DFT (LDA) gives CdMg<sub>3</sub>F<sub>8</sub> [#65] (+3% biaxial strain parallel to (100)) an E<sub>strained</sub> − E<sub>unstrained</sub> of 14.26 meV/atom and an avg. in-plane stress (+ = tension) of 6.121 GPa. PET-OMat-S (machine-learned potential) predicts that HgMgS<sub>2</sub> [#8] (+2% biaxial strain parallel to (001)) has an E<sub>strained</sub> − E<sub>unstrained</sub> of 3.871 meV/atom and an avg. in-plane stress (+ = tension) of 1.216 GPa. CHGNet 0.3.0 (machine-learned potential) gives CdLi<sub>2</sub>SiS<sub>2</sub>Se<sub>2</sub> [#9] (-1.5% biaxial strain parallel to (001)) an E<sub>strained</sub> − E<sub>unstrained</sub> of 0.937 meV/atom and an avg. in-plane stress (+ = tension) of -0.452 GPa. r2SCAN+D3(BJ) gives Be<sub>2</sub>F<sub>3</sub>I [#8] (uniaxial [010] strain of +1%) an E<sub>strained</sub> − E<sub>unstrained</sub> of 0.528 meV/atom and a σ<sub>uniaxial</sub> (tensile > 0) of 1.097 GPa. MEAM (force field) predicts that MgCa<sub>3</sub> [#63] (uniaxial [001] strain of -0.75%) has an E<sub>strained</sub> − E<sub>unstrained</sub> of 0.211 meV/atom and a σ<sub>uniaxial</sub> (tensile > 0) of -0.245 GPa. DFT (r2SCAN) predicts that Nb<sub>2</sub>O<sub>5</sub> [#12] (+1.5% shear, axes [001] and [010]) has an E<sub>strained</sub> − E<sub>unstrained</sub> of 0.236 meV/atom and a shearing stress (τ) of 0.293 GPa. PET-OMat-S (machine-learned potential) gives Ga<sub>5</sub>Al<sub>3</sub>Ca<sub>2</sub> [#38] (+2% biaxial strain parallel to (010)) an E<sub>strained</sub> − E<sub>unstrained</sub> of 4.647 meV/atom and an avg. in-plane stress (+ = tension) of 1.764 GPa. MEAM (force field) gives Ni<sub>7</sub>Pt [#65] (+2.4% biaxial strain parallel to (001)) an E<sub>strained</sub> − E<sub>unstrained</sub> of 9.667 meV/atom and an avg. in-plane stress (+ = tension) of 5.709 GPa. PET-OMAD-S (machine-learned potential) predicts that Mg<sub>2</sub>AsP<sub>7</sub> [#1] (-3% uniaxial deformation along [001], cell otherwise fixed) has an E<sub>strained</sub> − E<sub>unstrained</sub> of 7.328 meV/atom and a σ<sub>uniaxial</sub> (tensile > 0) of -3.988 GPa. SevenNet-0 (machine-learned potential) gives Ca<sub>5</sub>P<sub>8</sub> [#12] (-1% biaxial strain parallel to (001)) an E<sub>strained</sub> − E<sub>unstrained</sub> of 1.296 meV/atom and an avg. in-plane stress (+ = tension) of -0.921 GPa. MACE-MPA-0 (machine-learned potential) gives FeMnGe<sub>2</sub> [#123] ((100) plane strained biaxially by -2.25%, remaining dimensions unchanged) an E<sub>strained</sub> − E<sub>unstrained</sub> of 12.55 meV/atom and an avg. in-plane stress (+ = tension) of -8.666 GPa. PET-MAD-S 1.6 (machine-learned potential) gives Pd<sub>2</sub>As [#36] (-1.2% biaxial strain parallel to (001)) an E<sub>strained</sub> − E<sub>unstrained</sub> of 1.604 meV/atom and an avg. in-plane stress (+ = tension) of -1.431 GPa. DFT-PBEsol predicts that Al<sub>2</sub>Ru [#70] (uniaxial [010] strain of +2.4%) has an E<sub>strained</sub> − E<sub>unstrained</sub> of 7.052 meV/atom and a σ<sub>uniaxial</sub> (tensile > 0) of 6.666 GPa. PET-MAD-S 1.6 (machine-learned potential) gives SrMgSi [Pnma] (+1% uniaxial strain along [100]) an E<sub>strained</sub> − E<sub>unstrained</sub> of 0.728 meV/atom and a σ<sub>uniaxial</sub> (tensile > 0) of 0.913 GPa. PET-OMat-S (machine-learned potential) predicts that Ni<sub>2</sub>Pd<sub>2</sub>PtFe<sub>3</sub> [#38] (-1% biaxial strain parallel to (010)) has an E<sub>strained</sub> − E<sub>unstrained</sub> of 1.748 meV/atom and an avg. in-plane stress (+ = tension) of -2.182 GPa. MACE-MPA-0 (machine-learned potential) gives Al<sub>3</sub>Sc<sub>9</sub>N<sub>2</sub> [#164] ((0001) plane strained biaxially by +3%, remaining dimensions unchanged) an E<sub>strained</sub> − E<sub>unstrained</sub> of 20.79 meV/atom and an avg. in-plane stress (+ = tension) of 5.576 GPa. DFT-PBEsol predicts that a 2D sheet of AlSe (under an in-plane biaxial strain of +1%) has an E<sub>strained</sub> − E<sub>unstrained</sub> of 1.462 meV/atom and an average in-plane stress (tensile positive) of 0.904 N/m. r2SCAN-L gives a 2D sheet of Sn<sub>2</sub>SeTe (under an in-plane biaxial strain of -2.4%) an E<sub>strained</sub> − E<sub>unstrained</sub> of 10.60 meV/atom and an average in-plane stress (tensile positive) of -3.019 N/m. PET-OMat-S (machine-learned potential) predicts that VPd3 [Pm-3m] (+1.5% uniaxial strain along [001]) has an E<sub>strained</sub> − E<sub>unstrained</sub> of 1.524 meV/atom and a σ<sub>uniaxial</sub> (tensile > 0) of 2.222 GPa. PET-MAD-S 1.6 (machine-learned potential) gives CuLi<sub>4</sub>Br<sub>5</sub> [#160] (uniaxial [11-20] strain of +1%) an E<sub>strained</sub> − E<sub>unstrained</sub> of 0.188 meV/atom and a σ<sub>uniaxial</sub> (tensile > 0) of 0.238 GPa. MACE-MPA-0 (machine-learned potential) predicts that BeMgSi<sub>2</sub>As<sub>4</sub> [#82] (-3% biaxial strain parallel to (001)) has an E<sub>strained</sub> − E<sub>unstrained</sub> of 10.84 meV/atom and an avg. in-plane stress (+ = tension) of -2.644 GPa. GFN1-xTB (tight binding) predicts that Pb<sub>4</sub>STe<sub>3</sub> [#123] (uniaxial [001] strain of +1%) has an E<sub>strained</sub> − E<sub>unstrained</sub> of 2.664 meV/atom and a σ<sub>uniaxial</sub> (tensile > 0) of 2.921 GPa. MACE-MPA-0 (machine-learned potential) gives Sc3Sb2Te [P63/mmc] (+1% uniaxial strain along [1-100]) an E<sub>strained</sub> − E<sub>unstrained</sub> of 0.639 meV/atom and a σ<sub>uniaxial</sub> (tensile > 0) of 0.795 GPa. PET-OMat-S (machine-learned potential) predicts that Nb<sub>2</sub>Ru<sub>2</sub>C<sub>3</sub> [#12] (+2% biaxial strain parallel to (010)) has an E<sub>strained</sub> − E<sub>unstrained</sub> of 8.967 meV/atom and an avg. in-plane stress (+ = tension) of 5.777 GPa.